Simulation summary

We ran transition-state theory on optB88-vdW//r²SCAN+rVV10 (no better than guessing on published processes) on the initial uptake of MoO2Cl2 after the inhibitor acetylacetone (enol) (100 Pa; a layer with a one-molecule gap in each cell wherever it stays) on clean Mo(110) compared with amorphous HfO2 with an OH density of 6.7 nm⁻² (precursor at 10 Pa) (remark: r2SCAN+rVV10 missed its lab check on sticking probabilities; first steps on ideal surfaces, not a film's selectivity; one patch of a glass that a learned potential made; this approach missed its lab check on selectivity; uptake on HfO2 is rough; uptake on Mo(110) may be too high) and found that its lg of the substrate-to-substrate uptake rate ratio, Mo(110) divided by HfO2, T = 250 °C is 0.0.